Simulation summary

| formula | symmetry | functional | remark | calculated onset above band gap [eV] | onset of direct absorption at 10 per μm [eV] | direct absorption at 589 nm [per μm] | efficiency of an ideal solar cell 0.5 μm thick by direct absorption [%] |
|---|---|---|---|---|---|---|---|
| ZnPbP14 | Pnma | r2SCAN shifted to the HSE06 gap | - | 0.33 | 2.68 | 0.23 | 15.7 |
| AgAuGa2S4 | I-4 | r2SCAN shifted to the HSE06 gap | - | 0.13 | 3.05 | 3.9 | 26.1 |
| KPtAtO6 | P312 | r2SCAN shifted to the HSE06 gap | - | 0.24 | 2.34 | 0.00 | 13.6 |
| LiCeBr5 | C2/c | r2SCAN+rVV10 shifted to the HSE06 gap | - | 0.04 | 2.51 | 0.00 | 16.1 |
| In5As3S3 | Pmm2 | r2SCAN+rVV10 shifted to the HSE06 gap | - | 0.24 | 2.69 | 6.0 | 26.3 |
| BaCaPuO6 | P-31c | r2SCAN shifted to the HSE06 gap with spin–orbit coupling | - | 0.00 | 3.72 | 0.00 | 18.2 |
| Zn2AsBr | I-42d | r2SCAN+rVV10 shifted to the HSE06 gap | - | 0.14 | 3.35 | 0.00 | 14.4 |
| NpH2Br8 | C2/m | r2SCAN+rVV10 shifted to the HSE06 gap | - | 0.15 | 1.96 | 33 | 24.3 |
| IrSF | P3m1 | r2SCAN+rVV10 shifted to the HSE06 gap | - | 0.94 | 3.28 | 0.00 | 2.0 |
| Er7FeI12 | R-3 | r2SCAN+rVV10 shifted to the HSE06 gap | 4f levels left out | 0.07 | 2.21 | 4.8 | 14.0 |
| NiICl | C2/m | r2SCAN+U+rVV10 shifted to the HSE06 gap | - | 0.68 | 3.31 | 0.00 | 4.1 |
| 2H-WS2 | - | r2SCAN+rVV10 shifted to the HSE06 gap | - | 0.64 | 2.32 | 0.00 | 11.0 |
| C10H12N2O2 | P-1 | r2SCAN+rVV10 shifted to the HSE06 gap | - | 0.01 | 3.60 | 0.00 | 1.0 |
| Sr2HgAsP | Cmc21 | r2SCAN+rVV10 shifted to the HSE06 gap | - | 0.23 | 1.92 | 12 | 23.6 |
| LiAc3Cr2O9 | C2 | r2SCAN+U shifted to the HSE06 gap | - | 0.05 | 2.76 | 0.00 | 7.8 |
| LaZnAsSe | R-3m | r2SCAN+rVV10 shifted to the HSE06 gap | - | 0.78 | 2.41 | 3.6 | 14.3 |